ditantalum nitride (space group P-31m), Br at a vacancy trap on the N sublattice, most stable N vacancy site, Br with 6 Ta and 3 N neighbors by r²SCAN -> vibrational energy ħω of Br in the fixed host (lowest of three modes) 33 meV, vibrational energy ħω of Br in the fixed host (middle of three modes) 33 meV, vibrational energy ħω of Br in the fixed host (highest of three modes) 33 meV
tantalum carbide (space group Fm-3m), Br at an interstitial site (Br_i), lowest-energy site, kick-out configuration: Br on C site with the C atom ejected, Br coordinated by 6 C and 6 Ta, host C off lattice sites by r²SCAN -> vibrational energy ħω of Br in the fixed host (lowest of three modes) 29 meV, vibrational energy ħω of Br in the fixed host (middle of three modes) 31 meV, vibrational energy ħω of Br in the fixed host (highest of three modes) 33 meV
dinickel silicide (space group Pnma), migration of the Br interstitial, kick-out ground state (Br substituting for Si, the Si ejected), highest-energy transition state for diffusion along [010], 7 Ni and 2 Si neighbours of Br, both Ni and Si atoms pushed off their sites by r²SCAN -> vibrational energy ħω of Br in the fixed host (lowest of three modes) 21 meV, vibrational energy ħω of Br in the fixed host (middle of three modes) 23 meV, vibrational energy ħω of Br in the fixed host (highest of three modes) 32 meV
titanium aluminide (space group P4/mmm), Br at an interstitial site (Br_i), preferred site, Br with 2 Al and 4 Ti as neighbors, host Al displaced from regular lattice positions by r²SCAN (remark: run without spin, though r2SCAN would give the crystal moments) -> vibrational energy ħω of Br in the fixed host (lowest of three modes) 29 meV, vibrational energy ħω of Br in the fixed host (middle of three modes) 29 meV, vibrational energy ħω of Br in the fixed host (highest of three modes) 34 meV
titanium monosilicide (space group Pnma), migration of the Br interstitial, kick-out ground state (Br substituting for Si, the Si ejected), highest-energy transition state for diffusion along [010], 2 Si and 4 Ti neighbours of Br, Ti atoms pushed off their sites by r²SCAN -> vibrational energy ħω of Br in the fixed host (lower of two modes across the path) 30 meV, vibrational energy ħω of Br in the fixed host (higher of two modes across the path) 42 meV